Computed values

## SnO2(110) surface in I-42d, #122, d_slab = 10.3 Å
SevenNet-0 (machine-learned potential) results
surface formation energy: 0.32 J m-2

## Ta3Nb2VC3 in P3m1, Sc substituting for Nb (site 1 of 2), 1 in 8
DFT (PBE) results
remark: doubtful: it includes the strain energy of another functional's geometry
substitution energy E_sub: 0.47 eV